formula	space group	case	theory	remark	defect formation energy [eV]
Nb2CN	P-3m1	N_i^{×} defect, vs. pure elements, 36 atoms/cell	DFT-PBEsol	-	3.5
Hf2SnS6	-	V_Hf^{×} defect in a sheet, vs. pure elements, 27 atoms/cell	PET-OMAD-S (machine-learned potential)	-	7.1
Al3AsP2	P3m1	neutral Al-on-P antisite (site 1 of 2), 24-atom cell, from the pure elements	DFT-r2SCAN	doubtful	4.4
BeZn2S3	P3m1	Be_i^{×} defect, vs. pure elements, 24 atoms/cell	PET-OMat-S (machine-learned potential)	-	3.4
SnGeSi2O8	Cmm2	V_O^{×} defect (next to 1 Ge, 1 Si and 1 Sn), vs. pure elements, 24 atoms/cell	DFT-PBE	doubtful: it includes the strain energy of another functional's geometry	4.0
CaMg3H8	Immm	V_H^{×} defect (next to 1 Ca, 1 H and 2 Mg), vs. pure elements, 24 atoms/cell	PET-OMat-S (machine-learned potential)	-	1.4
Mo4SeS3Te4	-	neutral Mo vacancy (next to 2 S, 1 Se and 3 Te) in a sheet, 36-atom cell, from the pure elements	DFT-r2SCAN	doubtful: it includes the strain energy of another functional's geometry	4.9
chalcopyrite MgSiAs2	-	Li_i^{×} defect, vs. pure elements, 32 atoms/cell	optB88-vdW	doubtful: it includes the strain energy of another functional's geometry	0.6
ordered Hf0.75Zr0.25N	Cm	V_Hf^{×} defect (site 1 of 2), vs. pure elements, 40 atoms/cell	PET-OMat-S (machine-learned potential)	-	3.5
TiMo3S4Te4	P3m1	V_Te^{×} defect (site 1 of 4), vs. pure elements, 36 atoms/cell	PET-OMAD-S (machine-learned potential)	doubtful: it includes the strain energy of another functional's geometry	1.0
anti-rutile Ti2N	-	O_i^{×} defect, N-rich case, periodic cell with 24 atoms	WC	doubtful: it includes the strain energy of another functional's geometry	-4.5
ordered AlP0.4As0.6	Cm	V_Al^{×} defect (site 2 of 5), vs. pure elements, 30 atoms/cell	DFT-PBE	doubtful: it includes the strain energy of another functional's geometry	4.2
Sn3SiGe4	P3m1	neutral Ge-on-Si antisite, 32-atom cell, from the pure elements	DFT-PBEsol	doubtful	-0.2
Li2MnF4	Cmmm	Mn_Li^{×} defect, vs. pure elements, 28 atoms/cell	DFT-PBEsol	-	4.8
chalcopyrite MgSiP2	-	V_Mg^{×} defect, vs. pure elements, 32 atoms/cell	PET-OMat-S (machine-learned potential)	-	3.4
ZrTi3Si8	Amm2	neutral Ti-on-Si antisite (next to 4 Si, 2 Ti and 2 Zr), 36-atom cell, from the pure elements	AM05	doubtful: it includes the strain energy of another functional's geometry	1.4
alpha-LiBO2	-	V_B^{×} defect, vs. pure elements, 32 atoms/cell	DFT-PBE	doubtful: it includes the strain energy of another functional's geometry	8.9
In3Ga3PAs5	Pmm2	V_As^{×} defect (site 1 of 3), vs. pure elements, 24 atoms/cell	WC	doubtful: it includes the strain energy of another functional's geometry	2.4
Ti5Se4	I4/m	Se_i^{×} defect, Ti-rich case, periodic cell with 27 atoms	r2SCAN+rVV10	doubtful: it includes the strain energy of another functional's geometry	5.5
CoNi3Si8	Pmmm	Ni_Si^{×} defect (next to 4 Ni), vs. pure elements, 24 atoms/cell	DFT-PBE	doubtful: it includes the strain energy of another functional's geometry	0.0
B1 RbH	-	V_Rb^{×} defect, H-rich case, periodic cell with 32 atoms	PBE+D3(BJ)	doubtful: it includes the strain energy of another functional's geometry	2.5
In8TeSSe6	Cm	neutral Te interstitial, 32-atom cell, from the pure elements	PBE+D3	doubtful: it includes the strain energy of another functional's geometry	1.4
Ti3NbCN3	R3m	Ti_Nb^{×} defect, vs. pure elements, 32 atoms/cell	PET-OMAD-S (machine-learned potential)	-	-1.1
Al2BAs3	P3m1	V_Al^{×} defect (site 2 of 2), vs. pure elements, 24 atoms/cell	revPBE	doubtful: it includes the strain energy of another functional's geometry	2.3
Sb2Te3	R-3m	V_Sb^{×} defect, Sb-rich case, periodic cell with 35 atoms	PET-OMat-S+D3(BJ) (machine-learned potential)	-	1.2
GeBiSb3Te7	P3m1	Sb_i^{×} defect, vs. pure elements, 36 atoms/cell	DFT (LDA)	doubtful: it includes the strain energy of another functional's geometry	1.9
Ga5AlN3P3	P3m1	V_Ga^{×} defect (site 5 of 5), vs. pure elements, 48 atoms/cell	r2SCAN+D3(BJ)	doubtful: it includes the strain energy of another functional's geometry	4.6
Ru3Al	Fm-3m	V_Ru^{×} defect (next to 8 Ru), Al-rich case, periodic cell with 32 atoms	PET-OMat-S (machine-learned potential)	-	0.7
InGa3Al2N6	P3m1	Li_i^{×} defect, vs. pure elements, 36 atoms/cell	TPSS	doubtful: it includes the strain energy of another functional's geometry	1.5
ordered In0.375Ga0.625Sb	Pm	V_Sb^{×} defect (site 6 of 8), vs. pure elements, 32 atoms/cell	DFT-PBE	-	2.1
ordered Cd0.5Zn0.5Te	P3m1	V_Te^{×} defect (next to 3 Cd and 1 Zn), vs. pure elements, 36 atoms/cell	DFT-PBEsol	doubtful	2.0
ordered Sc0.75In0.25N	Pmmm	V_N^{×} defect (site 3 of 3), vs. pure elements, 32 atoms/cell	SCAN	doubtful: it includes the strain energy of another functional's geometry	3.0